compound & symmetry & functional & remark & result \\
\hline
intermetallic W5Mo & P-3m1 & r2SCAN+rVV10 & - & bulk modulus 318 GPa \\
LaBi3Ge3Se9S3 & R3c & hybrid DFT (HSE06) & - & theoretical least direct gap 1.94 eV \\
niobium molybdenum aluminum silicide Nb3Mo3AlSi & R3 & r2SCAN, for the best-conducting or the mean polarisation & above a zero of ε1 at 0.12 eV that is too damped to count & energy of the lowest plasmon for the best-conducting or the mean polarisation 20.61 eV \\
Na4Li2Fe3(PO4)4 & P-1 & r2SCAN+U & - & density 3.43 g/cm³; energy above competing phases 25 meV/atom \\